ωB97M-V with measured sublimation enthalpies predicts that the reaction Ru(chd)(CO)3(g) + 3 O3(g) → Ru(s) + C6H6(g) + 3 CO2(g) + H2(g) + 3 O2(g) (chd: 1,3-cyclohexadiene) (remark: this method missed its lab check) has a reaction enthalpy at 298 K of -13.32 eV.